[HSE06+D3] ordered Ga0.5Al0.5Se0.5S0.5, nanosheet, two layers, parallel, Se over Se: lattice constant a = 3.665 Å, mean distance to the nearest neighbour = 2.385 Å, height between the outermost atoms = 12.85 Å, spacing of the two layers' centres = 8.167 Å
[r²SCAN+D3(BJ)] InGaSe2, sheet: lattice constant a = 3.876 Å, mean distance to the nearest neighbour = 2.556 Å, height between the outermost atoms = 5.074 Å
[r²SCAN] WCrNi (space group Imma, #74): lattice constant a = 4.567 Å, lattice constant b = 4.764 Å, lattice constant c = 6.827 Å, density = 13.17 g/cm³, mean distance to the nearest neighbour = 2.460 Å, mean distance from W to its 16 nearest neighbours = 2.798 Å
[r²SCAN] B2 PdAl: lattice constant a = 3.052 Å, density = 7.792 g/cm³, mean distance to the nearest neighbour = 2.643 Å, mean distance from Al to its 8 nearest neighbours = 2.643 Å; vs experiment: a = 3.053 Å (B2, high-temperature phase, 560-700 C), density = 7.812 g/cm³ (cubic, phase stable above 1128 K, X-ray)
[GGA-PBEsol] CrFe2Ru (space group I-4m2, #119) (remark: doubtful): lattice constant a = 3.588 Å, lattice constant c = 7.088 Å, density = 9.636 g/cm³, mean distance to the nearest neighbour = 2.522 Å, mean distance from Fe to its 12 nearest neighbours = 2.527 Å
[r²SCAN] IrAl2 (space group Fm-3m, #225): lattice constant a = 5.851 Å, density = 8.165 g/cm³, mean distance to the nearest neighbour = 2.533 Å, mean distance from Ir to its 8 nearest neighbours = 2.533 Å
[r²SCAN] HfZrSi2Se8 (space group I-4): lattice constant a = 6.169 Å, lattice constant c = 13.95 Å, density = 5.991 g/cm³, mean distance to the nearest neighbour = 2.382 Å, mean distance from Si to its 4 nearest neighbours = 2.315 Å
[r²SCAN] NiAs-type IrSn: lattice constant a = 3.993 Å, lattice constant c = 5.642 Å, density = 13.25 g/cm³, mean distance to the nearest neighbour = 2.703 Å, mean distance from Sn to its 6 nearest neighbours = 2.703 Å; vs experiment: a = 3.99 Å (NiAs type)